Calculated properties

Crystal	Space group	System	Functional	Remark	Result	observed
As2 Fe1 P2 Ru3 Y2	C2	-	mBEEF	-	near-Fermi-level density of states (DOS, window half-width ≈ 0.4 eV) 0.359 states/eV per atom	-
O2 Si1	P-1	Pt incorporated on the Si sublattice (site 1 of 2), 1 in 12	DFT-PBEsol	doubtful: two programs disagree under PBEsol	maximum atom-resolved spin moment 0.906 μ_B	-
Ag1 Bi1 S4 Sn1	Imma	Al incorporated on the Sn sublattice, 1 in 4	DFT-r2SCAN	-	a 7.660 Å; unit-cell parameter b 7.849 Å; unit cell dimension c 11.14 Å; average nearest-neighbor distance at the 6-coordinate dopant site 2.475 Å; volume change per atom -2.892 %	-
C1 F2 Sc2	R-3m	-	r²SCAN+D3(BJ)	-	electron band mass 0.68 m₀	-
Cu1 F6 Sb1	P-31c	Zn incorporated on the Cu sublattice, 1 in 6	PBEsol+DMFT	-	highest long-lived on-site d-electron moment in the paramagnetic (PM) phase 0.002 μ_B; instantaneous d-shell moment (maximum over sites) 0.163 μ_B	-
(11-20)-oriented ordered W0.5Mo0.5Ge surface	P-6m2	11.1 Å film	DFT-PBEsol	-	near-Fermi-level density of states (DOS, window half-width ≈ 0.2 eV) 0.455 states/eV per atom	-
Fr2Na3I5	C2/m	-	PET-MAD-S 1.6 (machine-learned potential)	-	cell volume per atom 45 Å³/atom	-
Al2 Ga1 Ti3	C2/m	-	DFT-r2SCAN	-	formation enthalpy -0.5 eV atom⁻¹	-
(110)-oriented Fe3 Ni1 Pt2 surface	P4/mmm	11.2 Å film	DFT-HSE06	-	net spin moment 1.9 μB/atom	-
In1 Ni1 Ti1 Zn1	F-43m	-	GAM	-	near-Fermi-level density of states (DOS, window half-width ≈ 0.4 eV) 0.616 states/eV per atom	-
Al4 Ir3 Rh1	I4/mmm	-	r²SCAN+SOC	-	near-Fermi-level density of states (DOS, window half-width ≈ 0.4 eV) 0.304 states/eV per atom	-
KAgRuCl6	P312	-	LMBJ	-	maximum atom-resolved spin moment 1.304 μ_B	-
(100)-oriented Nb4 Pt1 surface	C2/m	19.9 Å film	DFT-r2SCAN	-	average nearest-neighbour interatomic distance 2.726 Å; film thickness (nucleus to nucleus) 18.43 Å; closest atom–atom distance 2.633 Å	-
Rh4LiSn7	Imma	far pair	DFT (LDA)	doubtful: it includes the strain energy of another functional's geometry	defect–defect interaction energy (negative if attractive) 0.225 eV	-
Ge2 Hf1 O8 Si1	C2/m	-	DFT-HSE06	-	theoretical widest gap in the density of states around E_F 4.402 eV; theoretical ε(lowest unoccupied) − ε(highest occupied) 4.402 eV	-
(100)-oriented Pd2 Si1 Y1 surface	Pnma	3.6 Å film	MACE-MPA-0 (machine-learned potential)	-	γ_surf 1.5 J m-2	-
MgSiO3 post-perovskite	-	Hf incorporated on the Mg sublattice, 1 in 12	DFT-HSE06	-	theoretical widest gap in the density of states around E_F 5.578 eV; theoretical ε(lowest unoccupied) − ε(highest occupied) 1.341 eV	undoped MgSiO3 (enstatite, Pbca): band gap 8.8 eV (300 K, normal-incidence specular reflectance)
Lu2PbCl2	R-3m	sheet, 1 layer	HSE06+D3(BJ)	-	ionization potential (IP) 3.4 eV	-
Al7 As4 P3	R3m	-	CAM-B3LYP	-	theoretical widest gap in the density of states around E_F 4.839 eV; theoretical ε(lowest unoccupied) − ε(highest occupied) 4.839 eV	-
Al1 Ni2 Ta1	Fm-3m	-	r²SCAN+rVV10	-	formation enthalpy -0.5 eV atom⁻¹	-
(010)-oriented Rh1 Sn1 Y2 surface	P21/m	7.7 Å film	optB88-vdW	-	vacuum work function 3.6 eV	-
KCrC4H4O10	C2/m	-	SCAN0	-	theoretical widest gap in the density of states around E_F 6.266 eV; theoretical ε(lowest unoccupied) − ε(highest occupied) 6.266 eV; maximum atom-resolved spin moment 2.893 μ_B	-
InGa5P6	R3	-	DFT-HSE06	-	theoretical widest gap in the density of states around E_F 2.084 eV; theoretical ε(lowest unoccupied) − ε(highest occupied) 2.084 eV	-
Hf5 S3 Zr1	R3	-	DFT-PBEsol	-	cell volume per atom 19 Å³/atom	-